DFT results

zinc-blende GeSi (F-43m), Na on Ge's site by DD-RSH-CAM -> nearest-neighbor Na-Si distance (charge state +1) 2.79 Å, off-center distance of the Na dopant, charge state +1 1.03 Å, nearest-neighbor Na-Si distance (charge state 0) 2.79 Å, off-center distance of the Na dopant, charge state 0 1.07 Å